compound & symmetry & case & method & remark & classical barrier for electron capture at charge state +3 (configuration-coordinate diagram) [eV] & Marcus-theory energy barrier to electron capture, initial charge +3 [eV] \\
\hline
monoclinic hafnia & P2$_1$/c & native hafnium interstitial (Hf$_\text{i}$), net spin 1 μB at charge +3 and 0 μB at charge +2 & DD-r2SCAN & such barriers missed their lab check, and real ones can be far lower & 0.87 & 0.43 \\